Simulation summary

triclinic BaGa2SiSe6 [P1, triclinic], pair: Ga Si | PET-MAD scaled to r2SCAN, in a cluster expansion on structures that the potential relaxed and DFT didn't | critical temperature for disordering from a machine-learned interatomic potential's cluster expansion, scaled to density functional theory 500 K | complete disordering temperature (MLIP-based cluster expansion, scaled to DFT) 530 K | proportion of anti-site defects at 1000 K (MLIP-based CE, DFT-scaled) 66.7 % | chemical ordering energy from a cluster expansion fitted to a machine-learning potential and rescaled to DFT 14 meV atom⁻¹